Sc2Ba2Sb2P in I4/mmm, tetragonal | r2SCAN+rVV10 | interband ε_2 at 3 eV 12 | interband ε_2 at 5 eV 8.5
In4RhCa in Pmma, orthorhombic | r²SCAN | interband ε_2 at 3 eV 13 | interband ε_2 at 5 eV 6.4
Co2Zr6Sc in Immm, orthorhombic | r²SCAN | interband ε_2 at 3 eV 17 | interband ε_2 at 5 eV 8.3
Ni6TiGe in P4/mmm, tetragonal | r²SCAN | interband ε_2 at 3 eV 14 | interband ε_2 at 5 eV 8.8
GaPtDy in Pnma, orthorhombic | r²SCAN | interband ε_2 at 0.5 eV 68 | interband ε_2 at 0.75 eV 59 | interband ε_2 at 1 eV 41 | interband ε_2 at 1.25 eV 25 | interband ε_2 at 1.5 eV 16 | interband ε_2 at 2 eV 13
AgInGa in F-43m | r²SCAN | interband ε_2 at 3 eV 4.4 | interband ε_2 at 5 eV 3.0
ScPtZnAl in F-43m | r²SCAN | interband ε_2 at 0.5 eV 0.85 | interband ε_2 at 0.75 eV 0.38 | interband ε_2 at 1 eV 7.1 | interband ε_2 at 1.25 eV 53 | interband ε_2 at 1.5 eV 53 | interband ε_2 at 2 eV 14
Al4Au3La in P4/mmm, tetragonal | r²SCAN | interband ε_2 at 0.5 eV 60 | interband ε_2 at 0.75 eV 32 | interband ε_2 at 1 eV 26 | interband ε_2 at 1.25 eV 24 | interband ε_2 at 1.5 eV 14 | interband ε_2 at 2 eV 9.1
Cu2ZrP2 in P-3m1, trigonal | r²SCAN | interband ε_2 at 0.5 eV 22 | interband ε_2 at 0.75 eV 23 | interband ε_2 at 1 eV 25 | interband ε_2 at 1.25 eV 21 | interband ε_2 at 1.5 eV 17 | interband ε_2 at 2 eV 15
PaRhKS3 in Cmcm, orthorhombic | r²SCAN | interband ε_2 at 3 eV 6.5 | interband ε_2 at 5 eV 4.9
Rh5Ba2Sb4 in Fmmm, orthorhombic | r²SCAN | interband ε_2 at 3 eV 8.6 | interband ε_2 at 5 eV 6.9
NaIrAs in P4/nmm | r²SCAN | interband ε_2 at 3 eV 10 | interband ε_2 at 5 eV 5.0